Computed values

TASK on r²SCAN+rVV10 geometries gives a shorted capacitor of wurtzite Al0.67Sc0.33N (0001) between Mo(110) electrodes (8 cation planes thick, ordered alloy with zigzag chains of the rarer cation, bcc Mo strained to fit the film, abrupt single-domain model, with 1 N removed and 1 O added for each outermost cation at its top interface, at the bottom electrode) (remark: the same calculation in r2SCAN+rVV10 missed its lab check; includes any change in the interface's bonding) a switching-induced shift of the electron injection barrier (P away from minus toward the electrode) of -0.62 eV.